- intermetallic KCo2Al9 [P6/mmm]: optB88-vdW volume 18 Å³/atom